DFT results

Q: What does DFT (r2SCAN) give for MgSc2YN (P4/mmm)?
A: The reflectance at 450 nm is 43 %, the reflectance at 550 nm is 46 %, the reflectance at 633 nm is 44 % and the reflectance at 650 nm is 44 %.

Q: What does DFT (r2SCAN) give for Rh9La2Ba (R-3m)?
A: The reflectance at 450 nm is 58 %, the reflectance at 550 nm is 63 %, the reflectance at 633 nm is 66 % and the reflectance at 650 nm is 66 %.

Task: estimate the DFT (r2SCAN) result for AlIrNiHf (F-43m).
Answer: reflectance at 450 nm 37 %, reflectance at 550 nm 40 %, reflectance at 633 nm 42 % and reflectance at 650 nm 42 %

Task: estimate the DFT (r2SCAN) result for Ni4Al3Ge (R3).
Answer: reflectance at 450 nm 51 %, reflectance at 550 nm 50 %, reflectance at 633 nm 54 % and reflectance at 650 nm 52 %